DFT results

compound & case & functional & remark & result \\
\hline
amorphous ternary oxide containing gallium and zinc in a mole ratio of 1 to 1 & Zn atom (bonded to 4 O; 3.20 Å from the defect) at interstitial H (charge -1; as H on metal; nearest metals Zn at 1.6 Å, Zn at 1.8 Å, Ga at 2.9 Å, Zn at 3.2 Å and Zn at 3.3 Å) & HSE06 on r2SCAN geometries & such values missed their lab check; a learned potential made the glass; usually not the lowest form at this charge & ⁶⁷Zn C_Q 18.4 MHz \\
hydroxylated m-HfO$_{2}$($\bar{1}$11) (2.3 terminal OH and 2.3 μ-OH per nm²) & band of the umbrella of CH3 bonded to S (one mode per cell) at the reacting site after the step OH* + MeSO3H → O3SMe* + H2O, cell area 1.3 nm² & r2SCAN+rVV10 & not checked against measurements; the product may have lower forms & integrated IR absorption intensity per cell, polarised along the surface normal 14 km/mol \\
F-decorated O vacancy near the interface of amorphous HfO$_{2}$ on amorphous SiO$_{2}$ & 1.5 Å from interface 1 on the amorphous SiO$_{2}$ side & HISS & one site in one model; shallow levels aren't counted & stable charge state at the VBM of amorphous HfO$_{2}$ 1 e; charge state of lowest formation energy at the conduction band minimum of amorphous HfO$_{2}$ -1 e \\
NH$_{2}$/NH-terminated β-Si$_{3}$N$_{4}$(0001) (6.0 NH$_{2}$/nm², 6.0 NH/nm²) & etch step (*N)2(*NH)Si(OH) + HF(g) + H2O(g) → (*N)2SiF(OH)···*NH2 + H2O(g) (HF adding across the Si-N back bond (to *NH), with H2O as the proton's relay), 1.50 nm² surface cell & HSE06-D3(BJ)//r2SCAN+rVV10 & r2SCAN+rVV10 missed its lab check on barriers; a proton is already shared or passed in the adsorbed state & forward barrier from the adsorbed state 1.36 eV \\